{"formula": "SnSSe", "sg": "P3m1, no. 156", "case": "substitutional Cl on the Se site (Cl_Se), under -1.2% of biaxial strain in the (0001) plane, 1 in 9", "xc": "PBE+D3(BJ)", "remark": "doubtful", "substitution energy [eV]": -0.90}
{"formula": "WC-type TaC", "xc": "RPBE", "density of states within about 0.2 eV of the Fermi level [states/eV per atom]": 0.816, "mean Fermi velocity [10⁵ m/s]": 3.703}
{"formula": "HfNiSi2 (100) surface", "sg": "Pmn2_1, no. 31", "case": "7.7 Å film", "xc": "PBEsol", "mean distance to the nearest neighbour [Å]": 2.405, "distance between the film's outermost nuclei [Å]": 6.032, "shortest distance between two atoms [Å]": 2.277}
{"formula": "Mn3Sn (0001) surface", "sg": "P6_3/mmc, no. 194", "case": "6.5 Å film", "xc": "PBE", "work function [eV]": 4.37}
{"formula": "AlCo", "sg": "P4/mmm, no. 123", "xc": "optB88-vdW", "bulk modulus [GPa]": 185, "experimental value": "AlCo (CsCl type, Pm-3m): bulk modulus 162 GPa"}
{"formula": "GeBi2Te4", "sg": "R-3m, no. 166", "case": "freestanding sheet, 1 layer", "xc": "rev-vdW-DF2", "energy of formation [eV/atom]": -0.14}
{"formula": "Ga4AlAs5 (100) surface", "sg": "I-4, no. 82", "case": "9.0 Å film", "xc": "PBE", "remark": "doubtful: it includes the strain energy of another functional's geometry", "surface energy [J/m2]": 0.85}
{"formula": "anatase-type ZrO2 (001) surface", "case": "8.1 Å film", "xc": "PBE", "ionization energy [eV]": 5.95}